Computed values

## Ga7Ge5 (space group Cm)
DFT-r2SCAN results
formation energy per atom: 0.21 eV per atom

## Y2FeC2 (space group C2/m), +1.5% biaxial strain in the (001) plane
DFT-PBEsol results
D(E) averaged from about 0.2 eV below to about 0.2 eV above E_F: 0.608 states/eV per atom
spin polarization P close to the Fermi level: 10.44 %
highest spin magnetic moment among all atomic sites: 0.697 μB
energy difference ΔE with respect to the unstrained lattice: 5.126 meV atom⁻¹
mean in-plane normal stress in the tension-positive convention: 3.739 GPa